Computed values

crystal; system; functional; remark; transition-state energy referenced to the vapor-phase reactant [eV]
the reaction SiI4* → SiI3* + I* on Si-terminated TaSi2(10-12); -; RPBE//rev-vdW-DF2; it probably has a faster way to split; 0.47
HCHO_ad → CH2_ad + O_ad on TiSi2(021) (C49 phase, Si termination, axes b > c > a); -; RPBE//rev-vdW-DF2; -; -0.46
N2H4* dissociation to NH2NH* and H* on the PhEt-covered Mo(110) surface (1.1 PhEt/nm²); 1.75 nm² cell, PhEt: ethylbenzene; optB88-vdW//rev-vdW-DF2; "the same calculation in rev-vdW-DF2 missed its lab check on clean surfaces' barriers; any barrier to entering the layer is left out"; -0.98
reaction Ru(acac)2(CO)2* → Ru(CH3C(O)CHC(CH2)O)(acac)(CO)2* + H* on Ru(0001) precovered with 13.2 Al per nm²; 1.59 nm² cell, acac: acetylacetonate; RPBE//rev-vdW-DF2; "the surface itself rearranges; the search may have missed a lower arrangement of the layer"; 1.35